Simulation summary

FeRu3Si4 [R-3m] by r2SCAN => magnetic moment 0.00 μB per atom
Nd2Ti2O7 [P21] by HSE06 (remark: 4f levels left out) => calculated least direct gap 4.54 eV
CsZnAlAs2 [I-4m2], temperature: 300 by Boltzmann equation in PET-MAD, on a structure that the potential relaxed and DFT didn't => mean lattice thermal conductivity at 300 K by the Boltzmann equation in a learned potential 1.74 W/(m K), lattice thermal conductivity in its best direction at 300 K by the Boltzmann equation in a learned potential 2.25 W/(m K), lattice thermal conductivity in its worst direction at 300 K by the Boltzmann equation in a learned potential 0.72 W/(m K), ratio of the best direction's lattice thermal conductivity to the worst's at 300 K by the Boltzmann equation in a learned potential 3.10, mean lattice thermal conductivity with one isotope of each element at 300 K by the Boltzmann equation in a learned potential 1.75 W/(m K), mean width of the phonons, as a share of their frequency, at 300 K by the Boltzmann equation in a learned potential 3.59 %
LiBeSb(0001) slab [R3m], different surface termination by r2SCAN+rVV10 => surface energy 0.70 J/m²